Calculated properties

crystal, symmetry, system, method, remark, result, expt.
Ga3AsSb2, Pmm2, "neutral As-on-Sb antisite (site 3 of 3), 24-atom cell", DFT-HSE06, -, calculated largest eigenvalue gap in the neighborhood of the Fermi level 0.483 eV; calculated gap between the highest occupied and lowest unoccupied levels 0.483 eV, -
Hf3ZrCo4Ni4Zn4, "P-43m, cubic", -, DFT-r2SCAN, -, formation energy from the elements -0.28 eV atom⁻¹, -
HfTiVSe6, -, "point defect Va_Se⁰ (next to 1 Hf and 2 Ti) in a sheet, 27-site supercell, all Δμ = 0 relative to the elemental phases", DFT-HSE06, doubtful: it includes the strain energy of another functional's geometry, defect formation enthalpy ΔHf 0.75 eV, -
LiAgSO4, "I-4, tetragonal", -, WC, -, electron effective mass m* 0.80 m₀, -
NbS, "P-6m2, hexagonal", "point defect Se_S, 12.5% Se doping", DFT-r2SCAN, -, unit cell dimension a 3.320 angstrom; c lattice constant 3.340 angstrom; volume change per atom 1.988 %, -
Nb2C, "P-3m1, trigonal", -, optB88-vdW, -, calculated energy band gap 0.00 eV, "NbC0.5 (alloy, orthorhombic): band gap 0 eV (a metal, no gap)"
KZnP, P63/mmc, "(11-20) surface, 4.0 Å film", GAM, -, IP 2.74 eV, -
Cu2ZnSiS3Te, "Cm, monoclinic", "(010) surface plane, film 3.8 angstroms in thickness", DFT-HSE06, -, IP 6.05 eV, -
HfIrCoIn, "F-43m, cubic", "point defect Zn_Co, 1 in every 8 substituted", DFT-PBEsol, doubtful, unit cell dimension a 6.352 angstrom; mean dopant–neighbour distance over the 8 closest atoms 2.791 angstrom; volume change per atom 0.917 %, -
Co2Te2ClBr, "Pmm2, orthorhombic", "atomically thin sheet, 2L", r2SCAN+rVV10, -, average DOS within approximately ±0.2 eV of the Fermi level 0.311 states/eV per atom; largest local spin magnetic moment μ_spin 0.352 Bohr magnetons, -
LaAlWO6, P312, "(11-20) surface, 7.6 Å film", HISS+SOC, -, electron affinity (EA) 3.33 eV, -
Cu2P, "Fm-3m, cubic", "(111) surface plane, film 15.6 angstroms in thickness", DFT-PBEsol, -, calculated energy band gap 0.00 eV, -
TaW2Mo4, I4mm, -, DFT-PBEsol, without LO-TO splitting, top zone-centre optical mode 266 cm-1, -
RbMgBiCl6, "P312, trigonal", "point defect Li_i⁰, 27 atoms per supercell", DFT (LDA), -, net spin magnetization integrated over the cell 1 Bohr magnetons; largest local spin magnetic moment μ_spin 0.745 Bohr magnetons, -
Zr5TiC6, "C2/m, monoclinic", -, DFT-r2SCAN, -, unit cell dimension a 14.34 angstrom; lattice parameter b 3.295 angstrom; c lattice constant 6.585 angstrom; ρ_calc 6.316 g cm⁻³; mean nearest-neighbor separation 2.295 angstrom; interaxial angle β in the conventional cell 103.3 °, -
Cd2HgTe3, "Pmn21, orthorhombic", "(100) surface plane, film 9.2 angstroms in thickness", HISS, -, calculated energy band gap 2.08 eV, -
RuCo2PtAl4, -, "thin (11-20)-oriented layer, ≈8-Å-thick layer, film plane {110} in the underlying cubic frame, outermost Al exchanged for Si", DFT-r2SCAN, -, net spin moment 0.28 μB per atom, -
Ba2YAg3Bi4, "P-4m2, tetragonal", "point defect V_Bi⁰ (site 1 of 3), 30 atoms per supercell", r2SCAN+SOC, -, average DOS within approximately ±0.4 eV of the Fermi level 0.420 states/eV per atom, -
TaV3Se10, "Pm, monoclinic", -, r2SCAN+D3(BJ), -, calculated energy band gap 0.35 eV, -
Sb2OS2, "Cmc21, orthorhombic", "(110) surface plane, film 11.1 angstroms in thickness", HSEsol, -, "calculated direct gap Eg,dir 2.206 eV", -
CaAgTeF, "P4/nmm, tetragonal", -, DFT-r2SCAN, doubtful, directional harmonic mean hole mass ⟨1/mh*⟩⁻¹ 0.502 m₀, -
Ta3Mo4Cr, "P4/mmm, tetragonal", "(110) surface plane, film 11.1 angstroms in thickness", DFT-HSE06, -, calculated energy band gap 0.00 eV, -
anticotunnite Li2S, -, "(010) surface plane, film 7.5 angstroms in thickness", DFT-PBEsol, -, electron affinity (EA) 1.75 eV, -
NaLiMgZrSe4, "P2/m, monoclinic", -, MACE-MPA-0 (machine-learned potential), -, atomic volume 22.4 Å^3/atom, -
NbW3S6Se2, "P-6m2, hexagonal", -, DFT-r2SCAN, -, average DOS within approximately ±0.4 eV of the Fermi level 0.211 states/eV per atom, -
CaAg2S2, "P-3m1, trigonal", "(11-20) surface plane, film 6.2 angstroms in thickness", DFT-r2SCAN, -, electron affinity (EA) 3.43 eV, -
TiCr5Si2, "P-4m2, tetragonal", -, MS1, -, calculated energy band gap 0.00 eV, -
CaMg5Ga2, Immm, "(010) surface, 12.6 Å film", BLYP, doubtful: it includes the strain energy of another functional's geometry, surface energy σ 0.54 J m⁻², -
Pd5Cu5B2, "F-43m, cubic", "point defect O_B, 1 in every 4 substituted", DFT-HSE06, doubtful: it includes the strain energy of another functional's geometry, substitution energy 0.88 eV, -
AgBO2, "C2/c, monoclinic", -, rev-vdW-DF2, -, directional harmonic mean hole mass ⟨1/mh*⟩⁻¹ 1.844 m₀; Hill-averaged shear modulus GH 24.61 GPa; Hill-averaged Young's modulus 67.11 GPa; νH 0.364; longitudinal wave velocity of the polycrystalline aggregate 4.748 km s⁻¹; transverse wave speed cT in a polycrystalline solid 2.198 km s⁻¹, -
Rb2RhCo2S4, "Fmmm, orthorhombic", -, DFT-HSE06, -, unit cell dimension a 5.812 angstrom; lattice parameter b 10.12 angstrom; c lattice constant 14.33 angstrom, -
Ca6VO8, "I4/mmm, tetragonal", -, OFR2, "doubtful: the average over energy may be far from the value at the Fermi level itself, and can even change the other way", average DOS within approximately ±0.4 eV of the Fermi level 0.269 states/eV per atom, -